{"compound": "the gas-phase ligand exchange SiH2F2 + SiH4 → SiH3F + SiH3F", "method": "transition-state theory with Eckart tunneling on PW6B95-D3(BJ)//ωB97X-D3(BJ)", "remark": "not checked against measurements", "log10 k_HPL at 100 °C (k in cm³/molecule/s)": -35.1, "log10 k_HPL at 200 °C (k in cm³/molecule/s)": -30.4, "log10 k_HPL at 300 °C (k in cm³/molecule/s)": -27.3, "log10 k_HPL at 400 °C (k in cm³/molecule/s)": -25.1}
{"compound": "an O vacancy in amorphous In-W oxide (In:W = 5:1)", "system": "mean over sites, Fermi level at the conduction band minimum, against ½O2", "method": "hybrid DFT (HSE06)", "remark": "a learned potential made the glass; not checked against measurements; single trapped electrons weren't searched, and may be lower in hybrids", "E_form, charge state +2 [eV]": 3.34}
{"compound": "hafnium zirconate", "space_group": "Pc, monoclinic", "system": "lanthanum at the hafnium position adjacent to lanthanum at the zirconium position, ferroelectric orthorhombic phase with alternating (001) planes of Hf and Zr, q = 0", "method": "DFT (r2SCAN)", "atoms-in-molecules (AIM) charge of one oxygen atom 4.0 Å from the defect's center [e]": -1.31, "atoms-in-molecules (AIM) charge of one oxygen atom 4.5 Å from the defect's center [e]": -1.34, "atoms-in-molecules (AIM) charge of one oxygen atom 5.1 Å from the defect's center [e]": -0.74}
{"compound": "amorphous ternary oxide containing indium and zinc in a mole ratio of 1 to 1", "system": "O atom (neighbours Zn at 1.96 Å (which has 4 O), In at 2.11 Å (5 O), In at 2.17 Å (4 O), In at 2.37 Å (6 O); 2.52 Å from the defect) at an O vacancy (charge +2; the missing O was bonded to 4 In; nearest metals In at 2.2 Å, In at 2.3 Å, In at 2.4 Å, In at 2.8 Å and Zn at 3.2 Å), broadened by 1 eV, energy scale aligned to the experimental peak of ZnO", "method": "r2SCAN with half a core hole", "remark": "not checked against measurements; a learned potential made the glass", "O K-edge σ_abs at peak 1 of 3 [Mb]": 1.13, "oxygen K-edge photoabsorption cross section at peak 2 of 3 [Mb]": 0.92, "O K-edge absorption cross section at the 3rd of 3 peaks [Mb]": 0.64}
{"compound": "Q³ α-cristobalite SiO₂(101) surface (4.9 SiOH nm⁻²)", "system": "band of the bend of CH bonded to two C and Ru (mixed with the C-C stretch of CH bonded to two C and Ru; the 4th highest in wavenumber of 5 such; 2 modes per cell) at the reacting site before the step O-Ru(C5H5)* + H2O + H2O → O-Ru(OH)* + CpH + H2O (earlier: RuCp2 binds at O-H and loses Cp as CpH), cell area 1.6 nm²", "method": "rev-vdW-DF2", "remark": "such values missed their lab check in r2SCAN+rVV10", "harmonic vibrational frequency (intensity-weighted average) [1/cm]": 963}
{"compound": "amorphous ternary oxide containing indium and gallium in a mole ratio of 1 to 1", "system": "In atom (neighbours O at 2.05, 2.06, 2.08, 2.21 and 2.35 Å; nearest metal In at 3.01 Å; 2.61 Å from the defect) at interstitial H (charge +1; as a hydroxyl; nearest metals In at 2.6 Å, In at 2.6 Å, In at 3.0 Å, In at 3.4 Å and In at 3.4 Å)", "method": "DFT (r2SCAN)", "remark": "not checked against measurements; a learned potential made the glass; without the cell's charged background, about 0.2 eV higher per unit of positive charge; with the core hole its sign may differ", "In 1s BE shift (initial state only) vs. mean In BE of the defect-free film [eV]": 0.03, "In 1s binding energy shift without final-state effects, relative to the same atom in the absence of the defect [eV]": 0.36}
{"compound": "amorphous ternary oxide containing indium and gallium in a mole ratio of 3 to 1", "system": "O atom (neighbours Ga at 1.90 Å (which has 4 O), In at 2.08 Å (7 O), In at 2.16 Å (6 O), In at 2.39 Å (6 O)), pristine, quenched model 8, 1 eV broadening, energies calibrated against the measured ZnO peak", "method": "r2SCAN with a full core hole", "remark": "not checked against measurements; a learned potential made the glass", "O K-edge σ_abs at peak 1 of 2 [Mb]": 1.28, "oxygen K-edge photoabsorption cross section at peak 2 of 2 [Mb]": 0.87}
{"compound": "zero-bias MIM junction of FE HfO₂(111) (Pca2_1) with Ru(0001) on both sides", "system": "6 cation planes thick, hcp Ru strained to fit the film, abrupt single-domain model, polarization counted from cubic fluorite, with 1/2 O removed and 1/2 N added for each outermost cation at its top interface, polarized toward the top interface", "method": "r2SCAN+rVV10", "remark": "not checked against measurements", "polarisation along the film normal at mid-thickness as a proportion of its bulk value [%]": 97}
{"compound": "wurtzite AlN", "space_group": "P63mc", "system": "Ta on Al's site, charge +1, spin 1/2, about Cs symmetry, nucleus: Al with 4 N at 1.87 to 1.91 Å, 3.03 Å from the atom with the most spin", "method": "PBEsol on HSE06 geometries", "local spin population from Voronoi analysis [electrons]": 0.013}
{"compound": "amorphous Ga-Zn oxide (Ga:Zn = 5:1)", "system": "Ga atom (bonded to 5 O at 1.87 to 2.01 Å), defect-free, quenched sample 8", "method": "LAK on r2SCAN geometries", "remark": "such values missed their lab check; a learned potential made the glass", "⁷¹Ga C_Q [MHz]": 24.2}
{"compound": "Al vacancy near the pseudomorphic Al₀.₅Ga₀.₅N/GaN(0001) interface", "system": "GaN (0001̄) N-face against Al₀.₅Ga₀.₅N, interface 2, 3.5 Å into Al₀.₅Ga₀.₅N, site bonded to 4 N", "method": "hybrid DFT (HSE06)", "remark": "one site in one model; a metastable level; the defect moves or rebonds away from this site; not converged with the cell's size; this method missed its lab check", "thermodynamic charge transition level ε(+3/+2) referenced to the GaN valence band maximum [eV]": 0.92, "Ec − E(+3/+2), GaN [eV]": 2.29, "thermodynamic charge transition level ε(+3/+2) referenced to the Al₀.₅Ga₀.₅N valence band maximum [eV]": 1.34, "Ec − E(+3/+2), Al₀.₅Ga₀.₅N [eV]": 2.81}
{"compound": "cobalt monoaluminide(111)", "space_group": "Pm3̄m, cubic", "system": "Co termination, Al site 2.29 Å deeper than the outermost atom, 16.3 Å slab with Al-terminated back face, cleaved at a 0.81 Å interplanar gap, geometry optimized with 1×1 periodicity", "method": "DFT (r2SCAN)", "vertical shift from the bulk lattice site (positive towards the vacuum) [angstrom]": -0.01, "magnitude of the lateral shift from the unrelaxed bulk position [angstrom]": 0.00, "q_Bader [e]": 2.06, "shortest Al-Co interatomic distance [angstrom]": 2.29}
{"compound": "alpha-gallium sesquioxide", "system": "aluminum interstitial, in the q = +3 charge state", "method": "DFT (r2SCAN)", "Al–O distance to the 6 nearest O neighbors [angstrom]": 1.89, "Al–O bond-stretching force constant (6 nearest O neighbours) [eV/Å²]": 4.9, "Al–Ga distance to the 2 nearest Ga neighbors [angstrom]": 2.40, "Al–Ga bond-stretching force constant (2 nearest Ga neighbours) [eV/Å²]": 10.0}
{"compound": "bulk ZnO (P63mc) in which vanadium occupies 2.78% of the zinc positions (impurity density 1.2×10²¹ cm⁻³)", "system": "periodically doped with neutral impurities, r2SCAN cell parameters from before doping, excluding SOC", "method": "HSE06 on r2SCAN geometries", "remark": "not checked against measurements; unreliable, as the coarse k-mesh may polarize the carriers falsely", "valence band edge spin splitting (minority minus majority) [eV]": 0.015, "CBM spin splitting (minority − majority) [eV]": 0.102}
{"compound": "C", "space_group": "Fd-3m", "system": "Pt on C's site, charge -2, spin 1, about C3v symmetry, nucleus: Pt with 7 C at 1.89 to 2.52 Å, part of the defect and with the most spin", "method": "r2SCAN on HSE06 geometries", "remark": "transition-metal guests' couplings missed their lab check; the ground state is unsure; much of the isotropic part may be the PAW potential's error; the orbital term is left out, and may be large; in a test radical the isotropic part was over 25% off the all-electron value", "¹⁹⁵Pt isotropic hyperfine constant [MHz]": -446}
{"compound": "O vacancy with 2 N in place of 2 O beside it near the interface of amorphous HfO2 on monolayer MoS2", "system": "depth in a-HfO₂ = 1.1 Å, relative to interface 1", "method": "HISS", "remark": "one site in one model; a metastable level in HSE06; includes a wider rearrangement of the stack; the same calculation in HSE06 missed its lab check", "energy separation from the monolayer MoS₂ VBM up to the (+1/0) transition level [eV]": 1.15}